Calculated properties

LiCaBr3 [P2_1/m] | r2SCAN+rVV10 | calculated E_gap: 5.20 eV